First-principles data

With DFT (r2SCAN), we obtain for Nb3AlN4 [P-6m2] a calculated band gap of 0.0 eV. Calculations on Ba2ZrSnO6 [P4/mmm] (+1% uniaxial strain along [100], other dimensions held) with rSCAN yield a hole effective mass (harmonic mean over directions) of 1.399 m_0, a strain energy of 1.146 meV atom⁻¹ and a uniaxial stress σ (positive in tension) of 2.961 GPa. Calculations on SnBiSbSe4 [R3m] with DFT (PBEsol) yield an atomic volume of 26 A^3/atom. Calculations on PbSi5N8 [R-3m] with DFT (PBE) yield a calculated band gap of 1.1 eV. Calculations on Bi2PtSnO6 [R-3] with DFT (PBEsol) yield an atomic volume of 14 A^3/atom. Calculations on IrNi2Cu2 [R-3m] with DFT (r2SCAN) yield a density of states N(E) averaged over approximately EF ± 0.2 eV of 0.943 states/eV per atom. Calculations on TaZr2SnSe3S5 [P3m1] with DFT (r2SCAN) yield a density of states N(E) averaged over approximately EF ± 0.4 eV of 0.371 states/eV per atom. Calculations on a sheet of ZrSnSe4 with DFT (PBEsol) yield a mean nearest-neighbour distance of 2.685 Å, a thickness t measured between outermost atomic centres of 3.198 Å, a unit cell dimension a of 3.716 Å, a b lattice parameter of 6.686 Å and a mean distance d_avg of the 6 nearest atoms from the Sn site of 2.723 Å.